Computed values

crystal & symmetry & system & method & average DOS within approximately ±0.2 eV of the Fermi level [states/eV per atom] \\
\hline
Sc5Al3 & I4/mmm & (100) facet, 8.7 Å slab & r2SCAN+rVV10 & 1.194 \\